DFT results

Q: What does r²SCAN give for YHfPt6 (Cmmm, orthorhombic) (P4/mmm-type ordering)?
A: The electronic density of states near the Fermi level (within about 0.4 eV) is 0.461 states/eV per atom.

Q: What does r²SCAN give for HfTaMn2 (P4/mmm, tetragonal)?
A: The electronic density of states near the Fermi level (within about 0.4 eV) is 0.731 states/eV per atom, the spin polarization near the Fermi level is -43.99 % and the largest on-site spin moment is 0.466 Bohr magnetons.

Task: estimate the DFT-LDA result for Nb2NiAl3 (P6_3/mmc, hexagonal).
Answer: electronic density of states near the Fermi level (within about 0.4 eV) 0.504 states/eV per atom

Q: What does TM give for V5B6 (Cmmm) (+1.2% biaxial strain in the (001) plane)?
A: The electronic density of states near the Fermi level (within about 0.4 eV) is 0.382 states/eV per atom.

Task: estimate the GGA-PBEsol result for Sc3Ag2Cu (P-3m1, trigonal).
Answer: electronic density of states near the Fermi level (within about 0.4 eV) 0.949 states/eV per atom, polycrystalline shear modulus in the Voigt-Reuss-Hill approximation 34.63 GPa, Young's modulus E in the Hill approximation 92.55 GPa, elastic tensor component C11 147.1 GPa, elastic tensor component C12 73.26 GPa and elastic tensor component C13 61.68 GPa

Task: estimate the MS-B86bl result for FeCo3Pd (P-1, triclinic) (+1.5% [010] uniaxial strain).
Answer: electronic density of states near the Fermi level (within about 0.4 eV) 0.790 states/eV per atom, spin polarization near the Fermi level -63.74 % and largest on-site spin moment 2.877 Bohr magnetons

Task: estimate the BEEF-vdW result for In9GaPb2 (P4/mmm, tetragonal).
Answer: electronic density of states near the Fermi level (within about 0.4 eV) 0.501 states/eV per atom

Q: What does r²SCAN give for Sr4Sc2C (I41/amd)?
A: The electronic density of states near the Fermi level (within about 0.4 eV) is 1.866 states/eV per atom.